ωB97M-V/C-PCM//B3LYP-D4 predicts that the rupture of the Si–N linkage of Si(NH₂)₂(OH)-N(SiH₃)₂, a molecular model of silicon nitride, by HF together with HCl in aqueous medium (extra explicit H2O: 3, etchant: 1 mol/L, preassociated, mechanism: associative) (remark: this method missed its lab check) has a Gibbs energy of the fourth intermediate relative to the separated reactants (adduct, 25 °C) of -75.0 kJ/mol, a Gibbs energy of the fifth transition state relative to the separated reactants (H transfer, 25 °C) of -48.8 kJ/mol, a Gibbs energy of the fifth intermediate relative to the separated reactants (adduct, 25 °C) of -109.9 kJ/mol, a Gibbs energy of the sixth transition state relative to the separated reactants (Si-N breaks, 25 °C) of -95.8 kJ/mol and a Gibbs energy of the product complex relative to the separated reactants (25 °C) of -147.3 kJ/mol.
PBE0-D3(BJ)/SMD//B3LYP-D4 gives the aqueous silicon oxynitride etch step in which water breaks the Si-N bond of the model cluster Si(OSiH₃)(NH₂)₂-NHSiH₃ with the help of NH₃ (1 M etchant, 3 more waters treated explicitly, associative channel) (remark: this method missed its lab check) a Gibbs energy of the fourth intermediate relative to the separated reactants (adduct, 25 °C) of 37.8 kJ/mol, a Gibbs energy of the fifth intermediate relative to the separated reactants (adduct, 25 °C) of 17.4 kJ/mol, a Gibbs energy of the sixth transition state relative to the separated reactants (Si-N breaks, 25 °C) of 25.5 kJ/mol and a Gibbs energy of the product complex relative to the separated reactants (25 °C) of -31.3 kJ/mol.